Simulation summary

KMnBr3 [Pnma] was studied in r2SCAN+U+rVV10, where its largest spin moment within a sphere equals 4.51 μB, its mean spin splitting in the top 1 eV of filled states equals 0.005 eV and its mean spin splitting in the bottom 1 eV of empty states equals 0.001 eV.

Mg3Zn2 [P42/mnm] was studied in DFT-r2SCAN, where its interband ε2 (0.5 eV) equals 145, its interband ε2 (0.75 eV) equals 72, its interband ε2 (1 eV) equals 59, its interband ε2 (1.25 eV) equals 55, its interband ε2 (1.5 eV) equals 43 and its interband ε2 (2 eV) equals 21.